In the lab, unstrained B6Ca (B6Ca type, Pm-3m) shows a Young's modulus of 451 GPa.
Task: estimate the AM05 result for B6Ca (space group Pm-3m) (with the lattice vectors of LaB6).
Answer: Hill shear modulus 84.35 GPa, E_Hill 213.7 GPa, elastic constant C11 440.5 GPa, elastic constant C12 8.82 GPa, elastic constant C44 39.49 GPa and Voigt-Reuss-Hill Poisson ratio ν_VRH 0.267

In the lab, N4Si3 (P63/m) at ambient pressure shows a density of 3.2 g/cm³ (ceramic, hot-pressed, >95% N4Si3).
Q: What does GGA-PBE give for N4Si3 (space group P6_3/m) (20 GPa, relaxed from the P63 structure)?
A: The density ρ is 3.376 g/cc, the mean distance to the closest neighbouring atom is 1.703 Å and the shortest Si–X distance (X any atom) is 1.701 Å.

Task: estimate the PBE+D3(BJ) result for Sb2Sc2SeTe5 (space group Cm).
Answer: calculated Eg (direct) 0.546 eV

Q: What does GGA-PBE give for Re2SSe3 (space group P-3m1)?
A: The D(E) averaged from about 0.4 eV below to about 0.4 eV above EF is 0.671 states/eV per atom.

When unstrained MnTe (hexagonal, P63/mmc) is measured, the density is 6 g/cm³ (298 K).
Task: estimate the DFT-LDA result for MnTe (space group P6_3/mmc) (under biaxial strain of +1.2% in the (0001) plane).
Answer: unit cell dimension a 4.004 Å, unit-cell parameter c 5.060 Å, density ρ 8.627 g/cc, mean distance to the closest neighbouring atom 2.583 Å, minimum distance from Mn to its nearest neighbors 2.530 Å and maximum first-shell Mn–neighbour separation r_max 2.635 Å

Q: What does GGA-PBEsol give for Ge3Hf3N8 (space group R-3m)?
A: The volume per atom is 11.6 Å³ per atom.

Q: What does GGA-PBE give for Cd3Hg2Te5 (space group R3m) (under biaxial strain of +2% in the (100) plane)?
A: The unit-cell parameter c is 58.52 Å, the density ρ is 6.116 g/cc, the mean distance to the closest neighbouring atom is 2.879 Å, the minimum distance from Cd to its nearest neighbors is 2.876 Å, the maximum first-shell Cd–neighbour separation r_max is 2.904 Å and the out-of-plane strain normal to (100) is -1.693 %.

Q: What does HSE06@PBE give for AsGa2InP2 (space group Imm2) (+2.4% uniaxial deformation along [100])?
A: The calculated Eg (direct) is 1.488 eV.